First-principles data

| formula | space group | system | functional | remark | energy of formation [eV per atom] |
|---|---|---|---|---|---|
| trigonal MoPtS4 (molybdenum platinum sulfide) | P-3m1 | - | PBE+D3(BJ) | - | -0.4 |
| Cd3HgSe4 | R3m | - | DFT (LDA) | - | -0.4 |
| ScIn3Ga2N6 | Cm | - | DFT (LDA) | doubtful: it includes the strain energy of another functional's geometry | -0.7 |
| monoclinic ordered GeS0.25Se0.5Te0.25 | Pm | - | rVV10 | - | -0.2 |
| tetragonal TaVS8 (tantalum vanadium sulfide) | P422 | - | DFT-PBEsol | doubtful: it includes the strain energy of another functional's geometry | -0.6 |
| orthorhombic Y3Co2Si3 (yttrium cobalt silicide) | Cmcm | - | DFT-PBE | - | -0.8 |
| orthorhombic Y3ReO8 (yttrium rhenium oxide) | Cmcm | - | DFT-PBEsol | - | -2.9 |
| LaAgOS | P3m1 | - | DFT-PBEsol | - | -1.8 |
| rhombohedral InGaO3 (indium gallium oxide) | R3 | R3 order with 88% unlike pairs | SevenNet-l3i5+D3(BJ) (machine-learned potential) | - | -1.7 |
| trigonal ordered Cd0.25Zn0.75Te | P3m1 | - | DFT-PBEsol | doubtful: it includes the strain energy of another functional's geometry | -0.4 |
| Co3NiSi4 | R3 | - | DFT-PBEsol | - | -0.7 |
| cubic ordered Hf0.25Zr0.75N | Pm-3m | - | DFT-PBEsol | - | -1.9 |
| monoclinic ordered SnS1.25Se0.75 | Cm | Cm order with 54% unlike pairs | PBE+D3(BJ) | - | -0.5 |
| tetragonal intermetallic LaMnAg2 | P4/mmm | - | PET-OMat-S (machine-learned potential) | - | 0.0 |
| monoclinic ordered Hf0.5Ti0.5NbO4 | Pm | - | DFT (LDA) | doubtful: it includes the strain energy of another functional's geometry | -3.4 |
| Pb2Sn3C5 | C2 | - | DFT-PBE | - | 1.0 |
| Ni4TiSiO8 | F-43m | - | RPBE | doubtful: it includes the strain energy of another functional's geometry | -1.4 |
| HfZr3Si2Ge2 | Pm | - | PET-MAD-S 1.6 (machine-learned potential) | - | -0.9 |
| monoclinic H2LiO2P | C2/m | - | DFT (LDA) | doubtful: it includes the strain energy of another functional's geometry | -1.5 |
| orthorhombic ordered Ga0.5Al0.5As | Pmc2_1 | - | DFT-r2SCAN | - | -0.5 |
| Al3AsS3 | R3m | - | DFT-PBE | doubtful: it includes the strain energy of another functional's geometry | -0.1 |
| cubic intermetallic PdPtMn2 | F-43m | - | WC | not the ground state; doubtful: it includes the strain energy of another functional's geometry | 0.0 |
| monoclinic NaNiSe2 (sodium nickel selenide) | C2/c | - | PET-OMat-S (machine-learned potential) | doubtful: it relaxed to a cell whose proportions differ from the given one's by over 8% | -0.5 |
| tetragonal ScNbO4 (scandium niobium oxide) | P-4m2 | - | WC | doubtful: it includes the strain energy of another functional's geometry | -3.1 |